Computed values

| formula | space group | case | method | remark | result |
|---|---|---|---|---|---|
| MgLa2Y (110) | No. 99 | d_slab = 10.4 Å | r2SCAN+D3(BJ) | - | surface energy σ 0.98 J m-2 |
| cesium metavanadate (010) | No. 57 | d_slab = 12.1 Å | TASK | - | ionisation energy 6.16 eV |
| LaZn2GaGe | No. 129 | - | HSE12s | - | density of states N(E) averaged over approximately EF ± 0.4 eV 0.170 states/eV per atom |
| iron tetraphosphide | - | (110)-oriented slab, film thickness ~9 Å | HSE06 | - | computed min. direct gap 1.828 eV |
| Zr3FeN | Cmcm | (110) surface, 6.2 Å film | HSE06 | - | vacuum work function 2.88 eV |
| Ga2NP (110) | No. 26 | d_slab = 9.1 Å | PBEsol | - | computed min. direct gap 1.530 eV |
| HfTaNb (11-20) | No. 156 | d_slab = 11.7 Å | BEEF-vdW | - | density of states N(E) averaged over approximately EF ± 0.2 eV 1.426 states/eV per atom |
| V2IrRh5 | No. 38 | - | rVV10 | - | computed energy gap 0.00 eV |
| Hf3Ti2C2N3 (010) | No. 44 | d_slab = 6.7 Å | HSE12 | - | vacuum work function 2.60 eV |
| YHfSb | - | (100) film, about 8 Å thick (on the ordered crystal's own axes) | PBEsol+U+SOC | - | density of states N(E) averaged over approximately EF ± 0.2 eV 1.200 states/eV per atom |
| MnCoZn2 | P4mm | Li substituting for Zn (next to 4 Co and 8 Zn), 1 in 16 | SOGGA | - | density of states N(E) averaged over approximately EF ± 0.4 eV 0.762 states/eV per atom; spin polarization ratio near the Fermi energy -25.41 %; total spin magnetic moment of the cell 5.614 μB; maximum site-projected spin moment 3.006 μB |
| Pd3ZnIn2 | P4/mmm | (101) surface, 12.0 Å film | r²SCAN | - | mean distance to the closest neighbouring atom 2.658 Å; slab thickness between the outermost nuclei 11.20 Å; shortest interatomic distance d_min 2.515 Å |
| L21 Ni2CuSb (110) | - | d_slab = 10.4 Å | LDA | doubtful: it includes the strain energy of another functional's geometry | surface energy σ 1.35 J m-2 |
| CaGa2Sn (001) | No. 62 | d_slab = 11.3 Å | r2SCAN+D3(BJ) | - | vacuum work function 4.20 eV |
| 6H-barium ruthenate | - | substitutional Se on the O site (site 2 of 2), substitution level 1/18 | MS0 | - | density of states N(E) averaged over approximately EF ± 0.4 eV 0.662 states/eV per atom |
| Y4SiGeS2 (100) | No. 119 | d_slab = 11.3 Å | r²SCAN | - | vacuum work function 3.72 eV |